DFT results

vacuum-separated Hf0.5Zr0.5O2 (011) slab containing 8 cation planes and constructed from the non-centrosymmetric orthorhombic structure (space group Pca2_1), c-axis polarization, plane-by-plane Hf/Zr alternation, top and bottom each with 2 × (2 F in place of one O) per 37 Å² cell
functional: one-shot HSE06 on r2SCAN+rVV10 orbitals and geometries
remark: not checked against measurements; the k-mesh can miss a band edge
electron affinity (from the bulk band edge, polarization's positive face): 3.77 eV
electron affinity (from the bulk band edge, polarization's negative face): 5.44 eV

free-standing (011) slab of monoclinic (P21/c) HfO2 with 8 cation layers, uncapped, lattice free to relax in plane, pre-relaxation areas
functional: HSE06 on r2SCAN+rVV10 geometries
remark: not checked against measurements; the k-mesh can miss a band edge
electron affinity (from the bulk band edge, mean of both faces): 1.46 eV

free-standing (011) slab of monoclinic (P21/c) ZrO2 with 8 cation layers, bare 1×2 slab
functional: r2SCAN+rVV10
remark: not checked against measurements; the k-mesh can miss a band edge
electron affinity (from the bulk band edge, mean of both faces): 2.15 eV